Computed values

formula & case & theory & remark & molecular ΔE$_{ads}$ (negative for binding) [eV] \\
\hline
amorphous Si3N4 with 4.3 NH2 and 4.3 NH per nm² & tetrakis(ethylmethylamido)hafnium adsorbed on a full inhibitor layer of acetic acid (bound by AcOH + NH2* → C2H3O2* + NH3; 4.3 per nm²), 1.16 nm² cell & r²SCAN+rVV10 & not checked against measurements; crowded by its periodic images; one patch of a glass that a learned potential made; the slab has a lower form & -0.99 \\